Q: What does ωB97X-D3(BJ) give for gaseous Ru(dmpd)2⁻ (doublet, rearranged, anion of: bis(2,4-dimethylpentadienyl)ruthenium) (remark: the ion is at best metastable)?
A: The zero-point energy is 8.695 eV.

Task: estimate the ωB97X-D3(BJ) result for gaseous PH2(OH) (name: hydroxyphosphine).
Answer: zero-point energy 0.869 eV, lowest harmonic wavenumber 283 cm-1 and highest harmonic wavenumber 3901 cm-1

Task: estimate the ωB97X-D3(BJ) result for gaseous ZnMe(hfac)⁻ (doublet, anion of: (hexafluoroacetylacetonato)(methyl)zinc).
Answer: zero-point energy 2.721 eV

Task: estimate the ωB97X-D3(BJ) result for gaseous MnCp(NH2)⁺ (quintet, cation of: amido(cyclopentadienyl)manganese).
Answer: zero-point energy 2.969 eV

Q: What does ωB97X-D3(BJ) give for gaseous GaCl3(thf)⁺ (doublet, cation of: trichloro(tetrahydrofuran)gallium)?
A: The zero-point energy is 3.377 eV.

Q: What does ωB97X-D3(BJ) give for gaseous In(hmds)⁻ (doublet, anion of: (bis(trimethylsilyl)amido)indium)?
A: The zero-point energy is 6.206 eV.

Q: What does ωB97X-D3(BJ) give for gaseous C6F5⁻ (singlet, anion of: pentafluorophenyl radical)?
A: The zero-point energy is 1.273 eV.

Q: What does ωB97X-D3(BJ) give for gaseous [(CuCl)2]⁻ (doublet, rearranged, anion of: copper monochloride dimer)?
A: The zero-point energy is 0.070 eV.

Task: estimate the ωB97X-D3(BJ) result for gaseous ZrF(NH2)⁻ (doublet, anion of: amidofluorozirconium).
Answer: zero-point energy 0.664 eV, lowest harmonic wavenumber 96 cm-1 and highest harmonic wavenumber 3653 cm-1

Task: estimate the ωB97X-D3(BJ) result for gaseous F2⁺ (doublet, cation of: fluorine).
Answer: zero-point energy 0.081 eV and harmonic wavenumber 1314 cm-1

Q: What does ωB97X-D3(BJ) give for gaseous SiFClI (name: chlorofluoroiodosilyl radical)?
A: The zero-point energy is 0.151 eV.

Task: estimate the ωB97X-D3(BJ) result for gaseous CoOBr⁻ (quartet, anion of: bromooxocobalt).
Answer: zero-point energy 0.085 eV

Q: What does ωB97X-D3(BJ) give for gaseous W(CO)3(PH3)⁻ (doublet, anion of: tricarbonyl(phosphine)tungsten)?
A: The zero-point energy is 1.416 eV.

Task: estimate the ωB97X-D3(BJ) result for gaseous Mo(NtBu)2H2⁺ (doublet, cation of: bis(tert-butylimido)dihydridomolybdenum).
Answer: zero-point energy 7.277 eV

Q: What does ωB97X-D3(BJ) give for gaseous SnBrI (name: bromoiodotin)?
A: The zero-point energy is 0.034 eV.

Task: estimate the ωB97X-D3(BJ) result for gaseous SiHMe(OEt)2⁺ (doublet, cation of: diethoxy(methyl)silane (DEMS)).
Answer: zero-point energy 5.085 eV